Computed values

NiAs-type manganese monotelluride, -3% biaxial strain parallel to (0001); DFT (PBEsol) (remark: doubtful); mean density of states in a window of roughly ±0.2 eV centred on E$_F$ 0.205 states/eV per atom
Hg$_2$PbP$_2$ (No. 115); PBE+D3(BJ); mean density of states in a window of roughly ±0.2 eV centred on E$_F$ 0.468 states/eV per atom
SbTaC$_2$ (No. 186), with the lattice vectors of SbVC$_2$; DFT-LDA; mean density of states in a window of roughly ±0.2 eV centred on E$_F$ 0.412 states/eV per atom
PdPt$_2$NiSi$_4$ (No. 6), with the lattice vectors of CoPt$_2$NiSi$_4$; DFT (PBEsol); mean density of states in a window of roughly ±0.2 eV centred on E$_F$ 0.269 states/eV per atom
LaRh$_2$As$_2$ (No. 129), +0.75% biaxial strain parallel to (001); DFT (PBE); mean density of states in a window of roughly ±0.2 eV centred on E$_F$ 0.735 states/eV per atom; strain energy per atom 1.109 meV/atom; half-trace of the in-plane stress tensor (compression negative) 1.114 GPa
Ru$_3$NiSi$_4$ (No. 6); DFT (PBEsol); mean density of states in a window of roughly ±0.2 eV centred on E$_F$ 0.422 states/eV per atom
beryllium (No. 194), 4 GPa; r2SCAN+rVV10; mean density of states in a window of roughly ±0.2 eV centred on E$_F$ 0.054 states/eV per atom; ħω_p (directional average) 5.992 eV; unscreened plasma energy in the basal plane 6.441 eV; ħω_p,c 4.974 eV; ρ$_{0λ}$ averaged over transport directions 18.64 10⁻¹⁶ Ω m²; ρλ perpendicular to the c-axis 16.50 10⁻¹⁶ Ω m²
AgIn (No. 123), (001) biaxial strain, ε$_∥$ = +3.6%, ε$_⊥$ = 0; revPBE+D3(BJ); mean density of states in a window of roughly ±0.2 eV centred on E$_F$ 0.362 states/eV per atom; mean magnitude of the group velocity on the Fermi surface 11.58 10⁵ m/s; strain energy per atom 23.23 meV/atom; half-trace of the in-plane stress tensor (compression negative) 4.731 GPa
CsCl-type AgZn, ε_[111] = +1%, uniaxial; r2SCAN meta-GGA; mean density of states in a window of roughly ±0.2 eV centred on E$_F$ 0.236 states/eV per atom; mean magnitude of the group velocity on the Fermi surface 15.18 10⁵ m/s; strain energy per atom 0.836 meV/atom; applied uniaxial stress (σ > 0 for tension) 1.679 GPa
La2HgPbSi2 (lanthanum mercury lead silicide) (Imm2, No. 44), ε_[100] = +1.5%, uniaxial; DFT (PBEsol); mean density of states in a window of roughly ±0.2 eV centred on E$_F$ 0.368 states/eV per atom; strain energy per atom 1.294 meV/atom; applied uniaxial stress (σ > 0 for tension) 1.114 GPa
YTaCu2Si4 (P4mm); LAK; mean density of states in a window of roughly ±0.2 eV centred on E$_F$ 0.262 states/eV per atom
TiTaAlC (No. 164), (0001) biaxial strain, ε$_∥$ = +3%, ε$_⊥$ = 0; DFT (PBEsol); mean density of states in a window of roughly ±0.2 eV centred on E$_F$ 0.310 states/eV per atom; strain energy per atom 30.61 meV/atom; half-trace of the in-plane stress tensor (compression negative) 11.53 GPa
Ba2BiNbO6 (P4/mmm), at 5 GPa; DFT-LDA; mean density of states in a window of roughly ±0.2 eV centred on E$_F$ 0.137 states/eV per atom
TaWS$_2$Se$_2$, 2D sheet; MS2; mean density of states in a window of roughly ±0.2 eV centred on E$_F$ 0.457 states/eV per atom
HfVN2 (P-6m2); DFT (PBE); mean density of states in a window of roughly ±0.2 eV centred on E$_F$ 0.462 states/eV per atom; mean magnitude of the group velocity on the Fermi surface 3.160 10⁵ m/s
WSSe (No. 10); TPSS; mean density of states in a window of roughly ±0.2 eV centred on E$_F$ 0.391 states/eV per atom
GdZn (No. 221); DFT-LDA; mean density of states in a window of roughly ±0.2 eV centred on E$_F$ 1.232 states/eV per atom; mean magnitude of the group velocity on the Fermi surface 2.704 10⁵ m/s; spin polarisation in the vicinity of the Fermi level -1.69 %; maximum atom-resolved spin moment 6.956 Bohr magnetons
PdNb$_2$Te$_6$, 2D sheet, biaxial in-plane strain ε = -1.5%; rev-vdW-DF2; mean density of states in a window of roughly ±0.2 eV centred on E$_F$ 0.293 states/eV per atom; strain energy per atom 4.000 meV/atom; mean in-plane 2D stress (positive = tensile) -1.028 N/m
gallium bismide (No. 216), with the lattice vectors of GaSb; DFT (PBE) (remark: doubtful); mean density of states in a window of roughly ±0.2 eV centred on E$_F$ 0.056 states/eV per atom
MnReS$_4$ (No. 10); LDA (VWN); mean density of states in a window of roughly ±0.2 eV centred on E$_F$ 0.378 states/eV per atom; spin polarisation in the vicinity of the Fermi level -15.99 %; maximum atom-resolved spin moment 0.833 Bohr magnetons
Ti$_3$MoSi$_3$Ge (No. 6); DFT (PBEsol); mean density of states in a window of roughly ±0.2 eV centred on E$_F$ 0.582 states/eV per atom
PtPdTe$_2$Se$_2$ (No. 6), ε_[010] = +1.2%, uniaxial; LAK; mean density of states in a window of roughly ±0.2 eV centred on E$_F$ 0.364 states/eV per atom
VSn$_2$S$_6$ (No. 164), ε = +3% along [0001], all other strain components zero; r2SCAN+rVV10; mean density of states in a window of roughly ±0.2 eV centred on E$_F$ 0.285 states/eV per atom; spin polarisation in the vicinity of the Fermi level 95.61 %; maximum atom-resolved spin moment 1.360 Bohr magnetons
GeOS3Zr (Amm2); DFT-LDA; mean density of states in a window of roughly ±0.2 eV centred on E$_F$ 0.263 states/eV per atom
ZrVSe$_2$Te$_2$, 2D sheet, biaxial in-plane strain ε = +2.4%; DFT (PBEsol); mean density of states in a window of roughly ±0.2 eV centred on E$_F$ 0.606 states/eV per atom; spin polarisation in the vicinity of the Fermi level 75.44 %; maximum atom-resolved spin moment 1.327 Bohr magnetons; strain energy per atom 8.142 meV/atom; mean in-plane 2D stress (positive = tensile) 1.393 N/m
NbZn$_3$ (No. 221), with the lattice vectors of MnZn$_3$; DFT (PBE); mean density of states in a window of roughly ±0.2 eV centred on E$_F$ 0.320 states/eV per atom; mean magnitude of the group velocity on the Fermi surface 5.806 10⁵ m/s; isotropic shear modulus μ (Hill approximation) 96.54 GPa; E$_{VRH}$ 247.6 GPa; elastic stiffness constant C$_{11}$ 280.4 GPa; elastic stiffness constant C$_{12}$ 144.6 GPa
CoNi$_2$Si$_6$ (No. 139), 6 GPa; LAK; mean density of states in a window of roughly ±0.2 eV centred on E$_F$ 0.116 states/eV per atom
Lu2CrN2O2 (P-6m2), at 3 GPa; MS2; mean density of states in a window of roughly ±0.2 eV centred on E$_F$ 0.125 states/eV per atom; spin polarisation in the vicinity of the Fermi level 23.82 %; maximum atom-resolved spin moment 1.860 Bohr magnetons
KBiNb$_2$O$_6$ (No. 25); DFT (PBE); mean density of states in a window of roughly ±0.2 eV centred on E$_F$ 0.364 states/eV per atom
PbSn (No. 166), -3% biaxial strain parallel to (10-10); PW91; mean density of states in a window of roughly ±0.2 eV centred on E$_F$ 0.533 states/eV per atom; mean magnitude of the group velocity on the Fermi surface 12.93 10⁵ m/s
Rb4CuSbBr3 (P-6m2); DFT (PBE); mean density of states in a window of roughly ±0.2 eV centred on E$_F$ 0.292 states/eV per atom
TaMoCuAl5 (P4/mmm), -3% biaxial strain in the (001) plane; rSCAN; mean density of states in a window of roughly ±0.2 eV centred on E$_F$ 0.278 states/eV per atom